formula  space group  functional  remark  energy of formation [eV/atom]
intermetallic TaRu₄Al₃  No. 65  PET-MAD-S 1.6 (machine-learned potential)  -  -0.76
intermetallic Hf₂MoIn  No. 123  r²SCAN  -  -0.28
BiInF6  R-3  DFT-LDA  doubtful: it includes the strain energy of another functional's geometry  -2.62
niobium zirconium tungsten carbide (NbZrW₂C₄)  No. 2  GGA-PBEsol  -  -0.35